Simulation summary

O-site F dopant in a-InGaZnO4, oxygen site, original nearest neighbors: Ga 1.82 Å, Zn 2.01 Å, In 2.11 Å by DD-PBE0 (remark: a learned potential made the glass; not checked against measurements; one site in one model; the ion has left its site, so it's more like an interstitial near a neutral vacancy) => (1+/1-) defect level below the bottom of the conduction band 0.05 eV